DFT results

AuLaO2 [R-3m], on the lattice of AgLaO2 by HSE06 hybrid DFT → lowest Γ-point phonon frequency excluding acoustic modes (imaginary reported as negative) 85.02 1/cm
ordered Al1.5Ga0.5S1.5Se1.5 [R3] by DFT (PBEsol) → lowest Γ-point phonon frequency excluding acoustic modes (imaginary reported as negative) 104.1 1/cm
In4O4I3Br [Cm] by HSE06+D3(BJ) → lowest Γ-point phonon frequency excluding acoustic modes (imaginary reported as negative) -54.16 1/cm
ordered CuIn0.5Al0.5Se0.5S1.5 [P1] by DFT (PBEsol) → lowest Γ-point phonon frequency excluding acoustic modes (imaginary reported as negative) 67.55 1/cm
Ba2HfTiRh2As4 [C222] by r2SCAN meta-GGA → lowest Γ-point phonon frequency excluding acoustic modes (imaginary reported as negative) 67.25 1/cm
MgInAlO4 [Imma] by DFT (PBEsol) → lowest Γ-point phonon frequency excluding acoustic modes (imaginary reported as negative) 104.4 1/cm, one-third of the trace of the high-frequency dielectric tensor 3.634, isotropic average of the lattice thermal conductivity tensor at 300 K 16.25 W/(m·K), orientation-averaged phonon thermal conductivity at 300 K for isotopically pure material 16.34 W/(m·K), direction-averaged n(0) 1.906
tetrarooseveltite (bismuth(III) arsenate) by DFT (PBEsol) → lowest Γ-point phonon frequency excluding acoustic modes (imaginary reported as negative) 79.65 1/cm
ordered Cd0.75Hg0.25S0.5Se0.5 [R3m], +3.38% [0001]/[11-20] shear strain by r2SCAN meta-GGA → lowest Γ-point phonon frequency excluding acoustic modes (imaginary reported as negative) 19.52 1/cm